{"formula": "α-quartz silicon(IV) oxide", "case": "nitrogen–hydrogen defect pair (N_O–H_i), spin state with total moment 1 μB for defect charge -1 and 0 μB for defect charge -2, metastable form of the defect at charge -2", "xc": "DD-r²SCAN", "remark": "one charge is never the lowest (negative U); the pair isn't bound at some charges; one vibration describes it poorly; such values missed their lab check", "S (q = -1, from the q = -2 geometry)": 24, "effective phonon frequency ħΩ for charge state -1 in the -1/-2 configuration coordinate diagram [meV]": 103, "effective phonon frequency ħΩ for charge state -2 in the -1/-2 configuration coordinate diagram [meV]": 49, "emission linewidth at 0 K for hole capture by the -2 charge state [eV]": 0.57}